[PET-OMat-S (machine-learned potential)] Ta3V3N4 in P4mm: cell volume per atom = 11.1 Å³ per atom
[PET-OMAD-S (machine-learned potential)] intermetallic CaRhSn3 in I4mm: lowest optical-branch frequency at the BZ center (negative for an imaginary mode) = 47.57 cm⁻¹